Simulation summary

According to rev-vdW-DF2, an adlayer of Cp on Mo(110) (1.75 nm² cell) has a work function at a coverage of 0.6 per nm² of 4.41 eV, a mean Bader charge per adsorbate at 0.6 per nm² of -0.92 e, a work function at a coverage of 1.1 per nm² of 4.06 eV, a mean Bader charge per adsorbate at 1.1 per nm² of -0.96 e, a work function at a coverage of 1.7 per nm² of 3.71 eV and a mean Bader charge per adsorbate at 1.7 per nm² of -1.00 e.